Relaxed structures from a DFT study of interstitial O near the interface of amorphous HfO2 on amorphous InGaZnO4

They can include metastable forms and reference structures, such as a clean host or a free molecule. Learned potentials proposed many of the starting structures, and made any amorphous part.

A periodic cell (Ga20Hf40In20O161Zn20), relaxed in r2SCAN:
261
Lattice="11 0 0 0 11 0 0 0 26.3517" pbc="T T T"
O 7.821 1.042 0.073
O 6.009 8.397 0.129
In 1.704 9.315 0.226
O 5.153 0.08 0.46
O 4.346 5.709 0.455
Ga 0.846 4.346 0.726
O 3.405 8.264 0.685
In 9.475 2.187 0.882
O 10.351 5.601 0.903
Zn 5.213 2.016 1
O 0.199 7.965 1.123
Zn 6.965 7.52 1.611
O 7.596 9.773 1.553
O 7.157 5.441 1.716
In 4.819 9.562 1.82
O 0.728 10.298 1.843
In 1.861 1.046 1.896
In 9.677 9.582 1.856
O 0.749 2.855 1.993
O 1.821 5.369 1.997
Zn 7.246 0.597 2.073
O 3.641 2.148 2.192
In 3.622 6.598 2.232
O 6.613 2.425 2.344
Ga 8.97 5.521 2.258
O 8.781 7.469 2.3
Ga 0.635 6.776 2.474
O 9.246 0.863 2.632
O 9.21 3.671 2.652
O 5.344 7.752 2.798
O 3.187 10.445 2.829
Zn 2.918 3.767 2.886
Zn 6.174 4.201 2.904
O 1.968 7.824 3.146
O 5.827 10.864 3.396
O 4.487 4.858 3.457
Ga 1.6 9.617 3.568
Zn 4.212 0.941 3.708
O 10.447 5.941 3.652
Zn 8.137 2.446 3.836
In 0.093 3.859 3.79
O 10.332 9.307 3.92
O 1.232 0.622 4.086
O 7.68 5.996 4.521
In 9.13 7.619 4.517
In 10.2 0.396 4.58
O 1.982 3.988 4.59
In 5.796 7.189 4.755
Ga 6.84 10.386 4.823
O 3.674 6.796 4.935
O 6.767 3.272 5.013
O 7.301 8.661 4.982
O 8.176 0.685 5.205
O 10.203 2.632 5.188
O 3.748 1.741 5.393
O 2.06 9.421 5.432
In 3.662 4.776 5.533
Ga 7.282 4.806 5.87
In 2.036 0.618 6.077
Zn 5.443 2.154 6.069
Ga 3.004 7.993 6.106
O 5.987 0.094 6.311
O 5.655 5.593 6.297
O 9.941 7.528 6.465
O 10.975 10.757 6.478
O 4.776 8.455 6.67
Zn 0.414 8.811 6.737
Ga 10.667 3.053 6.925
Ga 7.773 0.977 7.063
O 0.109 4.768 7.386
O 8.371 4.874 7.357
O 1.851 7.424 7.405
Ga 4.904 10.123 7.44
Ga 9.784 6.086 7.55
O 1.033 1.922 7.593
O 3.313 4.449 7.555
O 6.508 2.241 7.688
O 9.23 2.162 7.75
Zn 5.595 6.962 7.69
O 3.17 10.699 7.678
O 8.498 10.594 8.041
Zn 1.782 5.585 8.057
In 10.434 0.4 8.429
O 7.239 7.253 8.637
O 0.638 9.547 8.801
In 7.847 3.456 8.913
O 5.791 10.368 9.005
Zn 2.115 2.242 9.114
Ga 4.259 4.49 9.226
O 4.555 6.41 9.205
In 7.609 9.171 9.21
Ga 2.427 9.968 9.235
O 10.265 6.651 9.291
Zn 5.579 1.346 9.407
O 4.011 2.628 9.499
O 6.145 4.447 9.966
O 2.45 5.351 10.046
Ga 10.914 8.303 9.97
O 3.688 8.879 9.998
O 2.249 0.448 10.254
O 7.242 1.928 10.269
O 10.15 0.941 10.4
O 9.105 3.943 10.543
In 6.367 6.561 10.505
Ga 3.208 7.097 10.46
O 9.329 9.047 10.561
Ga 9.694 5.669 10.771
O 1.429 2.709 10.912
O 1.411 7.805 10.947
O 6.564 8.74 11.051
Ga 4.989 9.798 11.096
O 5.144 0.625 11.268
In 8.375 0.601 11.355
Zn 0.729 0.641 11.495
In 3.489 1.809 11.532
Ga 1.787 4.368 11.576
O 8.203 6.384 11.557
Zn 6.825 3.268 11.698
O 4.568 6.721 11.824
O 0.085 5.16 11.862
O 3.601 3.907 12.027
In 9.956 3.176 12.395
In 8.553 8.429 12.493
O 0.567 9.982 12.524
Ga 4.517 5.213 12.846
Ga 1.01 8.247 12.767
O 4.345 9.407 12.791
O 8.089 2.145 12.857
O 8.169 10.465 13.023
O 6.218 4.463 13.1
O 10.37 7.391 13.118
O 0.017 1.582 13.182
O 2.916 1.109 13.403
O 1.379 4.012 13.545
Zn 5.561 8.203 13.535
Zn 7.821 5.72 13.591
O 2.038 6.867 13.552
O 7.252 7.535 13.793
O 9.477 4.579 13.924
Hf 0.274 5.718 14.093
Zn 10.754 10.674 14.073
Zn 3.615 10.475 14.174
Hf 1.599 2.215 14.428
Hf 7.731 0.889 14.65
O 4.268 5.498 14.669
O 0.848 8.72 14.922
O 2.284 9.104 15.02
O 5.856 2.224 15.138
O 4.731 8.142 15.329
O 9.399 0.01 15.359
Hf 5.699 4.217 15.353
Hf 3.01 7.085 15.377
O 7.362 5.182 15.553
O 6.663 10.592 15.642
O 0.979 0.404 15.686
O 8.659 2.387 15.771
O 3.041 2.77 15.827
O 10.23 6.059 15.83
O 0.3 2.919 15.851
O 1.674 5.556 15.886
O 4.097 10.727 16.053
Hf 9.156 4.342 16.158
Hf 4.583 1.505 16.589
Hf 10.277 1.324 16.684
Hf 5.712 9.207 16.741
Hf 1.039 9.658 16.873
O 7.333 8.033 17.047
O 2.201 7.787 17.197
O 5.402 4.277 17.302
O 10.587 8.197 17.325
Hf 1.792 3.465 17.406
Hf 0.515 6.399 17.457
O 10.812 4.333 17.64
O 8.25 4.728 17.918
O 4.886 7.404 17.885
O 10.441 10.622 17.893
O 5.848 1.495 18.095
Hf 6.618 6.196 18.141
Hf 8.856 8.741 18.248
O 2.337 10.274 18.233
O 3.445 2.397 18.299
O 1.01 1.899 18.354
O 9.311 2.02 18.352
O 2.04 5.191 18.586
O 5.107 9.881 18.64
O 7.893 10.455 18.655
Hf 3.474 8.498 19.015
Hf 5.191 3.286 19.201
Hf 9.729 3.855 19.311
O 10.502 6.106 19.346
O 7.972 7.193 19.291
Hf 2.493 0.852 19.629
Hf 9.535 0.477 19.676
O 5.71 5.352 19.696
O 1.573 7.814 19.739
Hf 6.222 0.239 19.819
O 9.864 8.881 20.061
O 6.788 2.564 20.213
O 4.487 1.288 20.375
Hf 1.306 5.792 20.399
O 8.529 4.823 20.546
O 0.421 0.211 20.56
O 2.883 9.976 20.613
O 0.381 4.015 20.678
O 4.18 7.636 20.696
O 9.587 2.267 20.816
O 4.102 3.85 20.815
Hf 9.189 6.72 20.946
O 8.021 0.215 21.011
Hf 0.699 9.157 21.079
O 2.197 2.007 21.33
O 5.918 9.92 21.503
Hf 4.607 5.743 21.609
Hf 7.508 3.558 21.788
O 0.092 7.012 21.794
Hf 0.316 2.254 21.872
O 7.846 7.835 21.919
O 2.484 5.94 22.005
Hf 4.056 2.342 22.316
O 6.446 5.218 22.292
Hf 4.092 9.229 22.26
Hf 7.83 9.79 22.445
O 2.006 8.7 22.618
O 10.027 9.569 22.592
O 3.955 0.231 22.84
O 6.091 2.435 22.894
O 8.885 5.608 22.884
O 5.024 7.392 23.117
O 4.086 4.299 23.224
O 8.642 2.892 23.336
O 0.555 0.822 23.448
O 0.345 3.41 23.518
Hf 1.471 6.968 23.473
Hf 7.189 6.715 23.583
O 8.464 0.098 24.054
O 7.199 8.748 24.16
O 3.199 2.123 24.288
Hf 9.631 4.424 24.392
Hf 10.352 10.426 24.397
O 3.89 9.271 24.525
O 6.07 0.294 24.554
Hf 7.223 2.005 24.614
O 0.037 6.025 24.62
O 2.897 6.344 24.728
Hf 4.072 0.247 24.863
O 5.835 5.823 24.899
O 0.559 8.628 24.897
Hf 1.152 2.073 24.997
Hf 3.962 4.353 25.187
O 8.437 6.329 25.29
Hf 4.529 7.42 25.331
O 5.522 3.043 25.721
O 8.198 3.594 25.693
Hf 7.218 10.025 25.806
O 10.745 0.822 25.928
O 10.713 3.353 25.934
Hf 10.106 7.276 25.895
O 9.26 9.252 25.933
O 2.224 3.688 26.014
O 2.336 0.392 26.11
Zn 6.826 4.862 26.266

A periodic cell (Ga20Hf40In20O161Zn20), relaxed in r2SCAN:
261
Lattice="11 0 0 0 11 0 0 0 26.3517" pbc="T T T"
O 7.871 1.04 0.064
O 6.05 8.395 0.112
In 1.726 9.311 0.24
O 4.379 5.704 0.447
O 5.182 0.084 0.468
Ga 0.871 4.346 0.721
O 3.436 8.261 0.677
In 9.523 2.171 0.889
O 10.375 5.599 0.895
Zn 5.231 2.022 0.999
O 0.209 7.964 1.127
O 7.619 9.777 1.544
Zn 6.978 7.498 1.596
O 7.178 5.427 1.697
In 4.84 9.565 1.822
O 0.741 10.297 1.848
In 1.876 1.044 1.906
In 9.692 9.572 1.857
O 0.759 2.852 1.99
O 1.84 5.373 1.992
Zn 7.264 0.6 2.065
O 3.656 2.15 2.196
Ga 8.991 5.516 2.24
In 3.636 6.601 2.215
O 6.628 2.428 2.345
O 8.786 7.461 2.303
Ga 0.648 6.774 2.48
O 9.259 0.858 2.636
O 9.223 3.666 2.643
O 5.36 7.749 2.786
O 3.197 10.442 2.83
Zn 2.938 3.771 2.889
Zn 6.182 4.208 2.901
O 1.98 7.832 3.14
O 5.837 10.866 3.392
O 4.497 4.878 3.459
O 10.455 5.937 3.649
Ga 1.608 9.621 3.576
Zn 4.217 0.934 3.714
Zn 8.139 2.453 3.841
In 0.098 3.853 3.791
O 10.331 9.302 3.925
O 1.225 0.626 4.09
O 7.667 5.998 4.524
In 9.12 7.616 4.513
In 10.188 0.392 4.583
O 1.988 3.996 4.582
In 5.79 7.196 4.752
Ga 6.831 10.391 4.834
O 3.672 6.826 4.942
O 6.755 3.277 5.01
O 7.291 8.665 4.988
O 8.158 0.697 5.208
O 10.181 2.64 5.185
O 3.726 1.734 5.39
O 2.053 9.439 5.441
In 3.644 4.809 5.537
Ga 7.259 4.811 5.872
In 2.011 0.634 6.093
Zn 5.416 2.171 6.055
Ga 2.992 8.012 6.122
O 5.963 0.102 6.314
O 5.635 5.602 6.3
O 9.914 7.535 6.469
O 10.953 10.77 6.482
O 4.751 8.482 6.699
Zn 0.389 8.823 6.737
Ga 10.618 3.063 6.928
Ga 7.729 0.994 7.065
O 0.072 4.777 7.383
O 8.336 4.879 7.366
O 1.817 7.438 7.4
Ga 4.869 10.154 7.461
O 0.982 1.938 7.603
O 3.276 4.499 7.554
Ga 9.747 6.094 7.553
O 6.454 2.26 7.688
Zn 5.567 6.971 7.693
O 3.136 10.735 7.714
O 9.18 2.178 7.758
O 8.46 10.6 8.02
Zn 1.734 5.608 8.068
In 10.387 0.407 8.437
O 7.211 7.253 8.638
O 0.595 9.557 8.79
In 7.786 3.473 8.916
O 5.759 10.412 9.024
Zn 1.983 2.298 9.167
Ga 4.191 4.533 9.235
O 4.51 6.457 9.211
In 7.567 9.182 9.193
O 10.233 6.634 9.299
Ga 2.375 10.006 9.264
Zn 5.486 1.41 9.413
O 3.903 2.679 9.521
Ga 10.862 8.309 9.947
O 6.076 4.481 9.976
O 3.643 8.934 10.044
O 2.416 5.383 10.072
O 2.1 0.468 10.293
O 7.158 1.968 10.272
O 10.068 0.937 10.41
In 6.323 6.597 10.519
Ga 3.18 7.131 10.473
O 9.271 9.026 10.521
O 8.989 3.951 10.597
Ga 9.615 5.672 10.778
O 1.327 2.778 10.948
O 1.379 7.86 10.916
O 6.531 8.76 11.032
Ga 4.987 9.857 11.079
O 5.027 0.694 11.244
In 8.281 0.65 11.361
In 3.364 1.862 11.54
Zn 0.604 0.527 11.56
Ga 1.718 4.435 11.629
O 8.155 6.419 11.584
Zn 6.792 3.351 11.701
O 4.533 6.762 11.841
O 10.995 5.165 11.873
O 3.485 3.936 12.14
In 9.93 3.183 12.424
In 8.578 8.451 12.481
O 0.18 9.855 12.513
Ga 1.001 8.203 12.733
O 4.481 9.531 12.83
O 7.955 2.163 12.888
Ga 4.456 5.255 12.868
O 8 10.484 13.005
O 6.172 4.532 13.129
O 10.815 1.486 13.2
O 10.35 7.384 13.197
O 2.711 1.067 13.333
O 1.965 6.59 13.367
O 1.138 3.876 13.595
Zn 5.617 8.279 13.573
Zn 7.783 5.761 13.671
O 7.296 7.601 13.847
O 9.392 4.561 13.966
Zn 10.357 10.635 14.009
Hf 0.207 5.703 14.112
O 2.29 8.923 14.1
Zn 3.567 10.515 14.151
Hf 1.442 2.103 14.474
Hf 7.44 0.947 14.611
O 4.236 5.535 14.703
O 1.186 8.55 15.04
O 5.662 2.255 15.077
Hf 2.954 7.144 15.218
Hf 5.65 4.239 15.386
O 4.718 8.171 15.353
O 8.999 10.874 15.371
O 0.697 0.288 15.556
O 7.339 5.175 15.641
O 8.441 2.342 15.724
O 6.111 10.817 15.723
O 1.658 5.642 15.824
O 2.888 2.616 15.859
O 0.1 2.776 15.939
O 10.194 6.021 15.897
O 3.392 10.724 16.066
Hf 9.176 4.271 16.18
Hf 4.532 1.276 16.547
Hf 10 1.168 16.576
Hf 5.817 9.04 16.797
Hf 1.214 9.754 16.863
O 7.492 8.043 16.954
O 2.422 7.872 17.158
O 10.771 8.239 17.238
O 5.388 4.282 17.332
Hf 0.606 6.397 17.435
Hf 1.769 3.354 17.485
O 10.883 4.341 17.641
O 10.488 10.613 17.853
O 8.305 4.628 17.951
O 5.086 7.407 17.952
O 5.858 1.468 18.056
Hf 6.726 6.105 18.157
Hf 9.002 8.733 18.194
O 9.335 1.985 18.308
O 3.477 2.288 18.279
O 2.289 10.285 18.396
O 2.106 5.147 18.56
O 5.104 9.921 18.551
O 7.959 10.413 18.586
O 1.036 1.987 18.673
Hf 3.543 8.495 19.029
Hf 5.219 3.221 19.163
O 8.095 7.173 19.229
Hf 9.826 3.799 19.303
O 10.581 6.113 19.328
Hf 9.652 0.438 19.667
Hf 2.564 0.858 19.715
O 5.829 5.285 19.707
O 1.655 7.785 19.71
Hf 6.304 0.251 19.771
O 9.961 8.927 20.013
O 6.839 2.502 20.177
O 4.556 1.273 20.393
Hf 1.38 5.773 20.38
O 8.623 4.78 20.54
O 0.496 0.177 20.628
O 0.423 4.035 20.73
O 4.255 7.589 20.679
O 2.984 9.929 20.653
O 9.672 2.223 20.775
O 4.158 3.825 20.799
Hf 9.259 6.684 20.931
O 8.101 0.178 20.952
Hf 0.786 9.128 21.071
O 2.263 2.002 21.413
O 5.982 9.915 21.461
Hf 4.671 5.713 21.601
Hf 7.546 3.532 21.746
O 0.159 7.016 21.768
Hf 0.369 2.248 21.885
O 7.902 7.818 21.876
O 2.544 5.921 21.997
Hf 4.125 2.334 22.337
O 6.514 5.195 22.29
Hf 4.175 9.22 22.269
Hf 7.896 9.769 22.409
O 2.074 8.677 22.628
O 10.073 9.546 22.588
O 4.025 0.222 22.852
O 6.161 2.417 22.884
O 8.957 5.63 22.869
O 5.088 7.375 23.107
O 4.152 4.285 23.222
O 8.712 2.89 23.279
O 0.599 0.816 23.461
O 0.404 3.402 23.53
Hf 1.527 6.947 23.462
Hf 7.244 6.712 23.57
O 8.51 0.11 24.023
O 7.255 8.752 24.129
O 3.26 2.119 24.31
Hf 9.684 4.419 24.365
Hf 10.394 10.417 24.388
O 3.958 9.258 24.521
O 6.115 0.297 24.568
Hf 7.305 1.983 24.587
O 0.091 6.016 24.618
O 2.95 6.326 24.714
Hf 4.117 0.235 24.876
O 5.89 5.824 24.896
O 0.602 8.625 24.897
Hf 1.197 2.062 25.01
Hf 3.999 4.341 25.189
O 8.484 6.334 25.271
Hf 4.578 7.407 25.324
O 8.239 3.589 25.639
O 5.569 3.056 25.732
Hf 7.26 10.017 25.796
O 10.786 0.811 25.931
O 10.744 3.344 25.931
Hf 10.147 7.271 25.879
O 9.293 9.251 25.92
O 2.258 3.685 26.021
O 2.372 0.38 26.116
Zn 6.848 4.816 26.254

A periodic cell (Ga20Hf40In20O161Zn20, charge +1, net moment 1 μB), relaxed in r2SCAN:
261
Lattice="11 0 0 0 11 0 0 0 26.3517" pbc="T T T"
O 7.889 1.059 0.07
O 6.054 8.407 0.105
In 1.718 9.32 0.242
O 4.38 5.714 0.44
O 5.187 0.094 0.478
Ga 0.859 4.342 0.711
O 3.436 8.277 0.673
In 9.562 2.143 0.912
O 10.371 5.6 0.888
Zn 5.228 2.031 0.998
O 0.204 7.965 1.129
O 7.634 9.781 1.536
Zn 6.985 7.515 1.589
O 7.187 5.44 1.675
In 4.836 9.575 1.828
In 1.883 1.045 1.908
In 9.694 9.546 1.876
O 0.737 10.299 1.863
O 0.731 2.837 1.977
O 1.84 5.366 1.981
Zn 7.264 0.6 2.07
O 3.651 2.164 2.199
Ga 8.995 5.519 2.244
In 3.633 6.612 2.198
O 8.781 7.46 2.331
O 6.596 2.417 2.39
Ga 0.652 6.77 2.479
O 9.243 0.87 2.676
O 9.214 3.669 2.651
Zn 6.183 4.225 2.846
O 5.361 7.75 2.78
O 3.197 10.459 2.844
Zn 2.937 3.79 2.876
O 1.988 7.828 3.136
O 5.848 10.854 3.41
O 4.515 4.884 3.454
Ga 1.611 9.619 3.58
Zn 4.245 0.957 3.712
O 10.464 5.934 3.652
In 0.091 3.839 3.793
Zn 8.126 2.46 3.851
O 10.327 9.292 3.947
O 1.203 0.636 4.101
O 7.682 5.973 4.54
In 9.129 7.598 4.546
In 10.178 0.376 4.611
O 1.987 4.006 4.574
In 5.8 7.165 4.733
Ga 6.825 10.371 4.862
O 3.68 6.811 4.954
O 7.286 8.642 5.014
O 6.799 3.249 5.094
O 10.19 2.655 5.223
O 8.163 0.664 5.255
O 3.739 1.754 5.392
O 2.053 9.442 5.437
In 3.674 4.783 5.515
Ga 7.284 4.809 5.913
In 2.007 0.655 6.072
Zn 5.421 2.174 6.091
Ga 2.991 8.015 6.106
O 5.954 0.095 6.344
O 5.65 5.603 6.316
O 9.902 7.523 6.519
O 10.96 10.733 6.521
O 4.737 8.489 6.715
Zn 0.373 8.795 6.8
Ga 10.614 3.092 6.963
Ga 7.708 0.997 7.088
O 1.834 7.454 7.417
O 3.282 4.436 7.527
O 0.028 4.799 7.509
O 8.317 4.926 7.45
Ga 4.831 10.159 7.469
O 0.978 1.944 7.607
O 6.441 2.246 7.747
Ga 9.725 6.152 7.689
Zn 5.57 6.991 7.685
O 3.095 10.753 7.697
O 9.175 2.187 7.782
Zn 1.749 5.59 7.991
O 8.417 10.625 8.101
In 10.369 0.407 8.433
O 7.182 7.297 8.704
O 0.497 9.535 8.926
In 7.81 3.46 8.951
Zn 2.031 2.234 9.149
O 5.688 10.404 9.064
Ga 4.212 4.479 9.186
O 4.513 6.395 9.188
Ga 2.295 9.98 9.198
In 7.5 9.221 9.261
O 10.172 6.777 9.441
Zn 5.495 1.377 9.48
O 3.926 2.644 9.571
O 3.593 8.859 9.851
O 6.086 4.453 9.973
O 2.396 5.33 9.995
O 2.169 0.434 10.286
O 7.15 1.962 10.32
Ga 10.829 8.421 10.282
O 10.101 0.939 10.411
Ga 3.126 7.077 10.36
In 6.299 6.525 10.513
O 9.001 3.999 10.675
O 9.142 9.152 10.726
O 1.307 2.731 10.93
Ga 9.615 5.727 10.87
O 1.453 7.829 11.03
Ga 4.744 9.813 11.014
O 6.289 8.716 11.092
O 4.984 0.581 11.353
In 8.344 0.677 11.383
Zn 0.654 0.574 11.531
Ga 1.69 4.41 11.514
In 3.366 1.826 11.595
Zn 6.846 3.356 11.718
O 8.13 6.485 11.657
O 4.464 6.691 11.815
O 0.076 5.293 11.925
O 3.418 3.913 12.143
In 9.963 3.196 12.497
In 8.033 8.6 12.494
O 0.479 9.813 12.479
O 3.683 9.239 12.645
Ga 1.789 8.528 12.809
O 8.043 2.211 12.892
Ga 4.431 5.188 12.875
O 7.598 10.605 12.952
O 6.156 4.506 13.102
O 10.853 1.439 13.175
O 10.361 7.391 13.246
Zn 5.14 8.042 13.327
O 2.76 0.99 13.397
O 2.055 6.747 13.52
O 1.137 3.825 13.588
Zn 7.742 5.789 13.663
O 6.882 7.529 13.788
O 9.439 4.645 13.951
O 9.711 8.304 13.982
Zn 10.51 10.52 13.968
Hf 0.389 5.627 14.169
Zn 3.382 10.326 14.299
Hf 1.475 2.046 14.498
Hf 7.411 0.981 14.58
O 4.3 5.578 14.698
O 1.889 8.865 14.825
O 5.669 2.287 15.032
O 4.629 8.369 15.227
O 9.042 10.918 15.194
Hf 5.691 4.258 15.38
Hf 3.016 7.144 15.389
O 0.71 0.277 15.514
O 7.377 5.207 15.604
O 8.442 2.373 15.71
O 6.13 10.866 15.741
O 2.897 2.642 15.847
O 0.11 2.765 15.919
O 1.717 5.577 15.867
O 10.277 6.014 15.86
Hf 9.198 4.276 16.158
O 3.428 10.77 16.154
Hf 9.99 1.155 16.518
Hf 4.568 1.329 16.542
Hf 5.816 9.07 16.748
Hf 1.261 9.706 16.775
O 7.487 8.066 16.915
O 2.357 7.834 17.198
O 10.779 8.234 17.163
O 5.407 4.263 17.31
Hf 1.781 3.364 17.486
Hf 0.584 6.387 17.469
O 10.878 4.334 17.631
O 5.029 7.387 17.788
O 10.469 10.601 17.773
O 8.306 4.654 17.912
O 5.873 1.476 18.056
Hf 6.731 6.121 18.134
Hf 9.014 8.749 18.149
O 9.341 1.978 18.264
O 3.489 2.302 18.268
O 2.231 10.252 18.377
O 5.135 9.886 18.54
O 7.963 10.418 18.543
O 2.099 5.147 18.574
O 1.045 1.987 18.66
Hf 3.537 8.504 19.034
Hf 5.232 3.227 19.169
O 8.09 7.192 19.201
Hf 9.816 3.772 19.286
O 10.575 6.134 19.309
Hf 9.67 0.424 19.621
Hf 2.566 0.853 19.69
O 5.817 5.311 19.67
O 1.661 7.777 19.724
Hf 6.316 0.244 19.76
O 9.971 8.963 19.964
O 6.852 2.522 20.18
O 4.567 1.278 20.375
Hf 1.372 5.772 20.396
O 8.608 4.776 20.5
O 0.513 0.175 20.604
O 4.278 7.591 20.645
O 3.018 9.935 20.619
O 9.69 2.201 20.737
O 0.4 4.038 20.717
O 4.168 3.833 20.795
O 8.117 0.164 20.913
Hf 9.245 6.67 20.912
Hf 0.774 9.134 21.055
O 2.269 2.001 21.386
O 5.992 9.922 21.452
Hf 4.665 5.722 21.594
Hf 7.551 3.551 21.756
O 0.142 7.014 21.758
Hf 0.372 2.235 21.868
O 7.917 7.822 21.864
O 2.546 5.936 21.994
Hf 4.129 2.337 22.329
O 6.505 5.211 22.269
Hf 4.182 9.234 22.264
Hf 7.907 9.775 22.393
O 2.077 8.69 22.602
O 10.083 9.548 22.568
O 4.037 0.23 22.846
O 8.936 5.596 22.84
O 6.167 2.433 22.887
O 5.082 7.388 23.09
O 4.146 4.289 23.216
O 8.738 2.863 23.251
O 0.604 0.812 23.448
O 0.415 3.396 23.515
Hf 1.526 6.968 23.462
Hf 7.24 6.723 23.559
O 8.516 0.108 24.015
O 7.25 8.763 24.111
O 3.26 2.119 24.302
Hf 9.692 4.409 24.339
Hf 10.4 10.413 24.378
O 3.96 9.269 24.511
O 6.122 0.309 24.578
Hf 7.323 1.986 24.578
O 0.087 6.015 24.597
O 2.946 6.343 24.71
Hf 4.125 0.243 24.878
O 5.884 5.84 24.88
O 0.611 8.621 24.888
Hf 1.2 2.061 24.997
Hf 3.995 4.348 25.183
O 8.485 6.358 25.244
Hf 4.578 7.421 25.317
O 8.223 3.617 25.584
O 5.561 3.071 25.741
Hf 7.273 10.02 25.79
O 10.801 0.795 25.923
O 10.731 3.334 25.92
Hf 10.15 7.269 25.867
O 9.299 9.246 25.906
O 2.25 3.689 26.012
O 2.381 0.382 26.121
Zn 6.848 4.831 26.231
